First-principles data

## niobium molybdenum selenide (Nb₃MoSe₈) [Pmm2], +3% biaxial strain in the (010) plane
rev-vdW-DF2 results
mean in-plane stress, positive in tension: 4.915 GPa

## Sn₃Ge₄Te₇ [C2/m], +3% biaxial strain in the (010) plane, other dimensions held
DFT (r2SCAN) results
mean in-plane stress, positive in tension: 2.344 GPa